crystal; symmetry; system; method; calculated energy gap [eV]; expt.
zirconium titanium vanadium nitride ZrTiVN3; P3m1; -4.5% (11-20) biaxial strain; WC; 0.00; -
mercury calcium germanide Hg2CaGe; Fm-3m; -; HSE06; 0.00; -
O2 P1; Im-3; -; DD-r²SCANH; 6.45; -
C2 Ge1 Si1; R3m; at a pressure of 8 GPa; mTASK; 0.00; -
RePd5 intermetallic; Cmmm; -2.4% (001) biaxial strain; HSE06; 0.00; -
NiVO4; Imma; -2.4% biaxial strain in the (001) plane; r²SCAN; 0.45; -
AuC6F5; Cmcm; -; HSE06+D3; 2.81; -
In2 O7 Si2; P2_1/m; fixed Y2Si2O7 cell; GGA-PBEsol; 1.93; -
Ga2 Se2 Te1; I4_1md; +1% (100) biaxial strain; HSE06; 2.58; -
AuCuZn2 intermetallic; Pmmn; -; vdW-DF3-opt1; 0.00; -
C7H3F2As; P2_1/m; -; HSEsol; 2.91; -
Al1 Ba3 Si1 Sn2; Imm2; fixed Ba3GaAlSn2 cell; HISS+SOC; 0.00; -
S2 Se2 Ti1 W1; P-3m1; -0.5% (0001) biaxial strain; rVV10; 0.00; -
Ge5 H10 N2 Te2; C2/c; at a pressure of 6 GPa; SG4; 1.70; -
Hf4TiMo; Amm2; at 2 GPa; LDA; 0.00; -
tantalum niobium nitride TaNb2N3; R32; -; SCAN; 0.00; -
calcium lanthanum lead oxide CaLa2PbO6; R-3; fixed CaLa2GeO6 cell; GGA-PBEsol; 3.68; -
γ-TeO2; -; -; GGA-PBEsol; 2.91; TeO2 (P41212): optical gap 3.5 eV
francium potassium gallium chloride Fr2KGaCl6; Fm-3m; -; AK13; 4.71; -
Cu2 O4 S1; P2/c; -; r²SCAN+D3(BJ); 1.07; -
Ba1 S4 Se2 Ta2; Cm; at a pressure of 0.5 GPa; r²SCAN0; 2.59; -
Al2 As1 In4 P5; P3m1; -; vdW-DF3-opt2; 0.64; -
chromium nickel antimonide CrNi6Sb; P4/mmm; -; GGA-PBEsol; 0.00; -
As1 Ga4 N2 P1; P3m1; P3m1-ordered, unlike-pair fraction 30%; GAM; 0.00; -
Ga2 In4 Se3 Te3; P3m1; -; LDA (VWN); 0.17; -
Ta3Pb intermetallic; I-42m; -; HSEsol; 0.00; Ta3Pb (Pm-3n): band gap 0 eV (a metal, no gap)
barium iron platinum phosphide BaFePtP2; F222; under uniaxial strain of -4.5% in the [110] direction; GGA-PBEsol; 0.00; -
F5 Ge1 K2 Na1 O1; I4mm; +2.25% equibiaxial strain in (110), other strain components zero; HSE06; 5.23; -
Mg5 Se4 Te2 Zn1; P3m1; -; vdW-DF3-opt1; 0.71; -
HfZr2Rh3 intermetallic; Immm; -1% (001) biaxial strain; r²SCAN; 0.00; -
Nb7Ni6 intermetallic; R-3m; at a pressure of 5 GPa; GGA-PBEsol; 0.00; -
palmierite-type Ba3Nb2O8; -; -; LDA; 4.45; -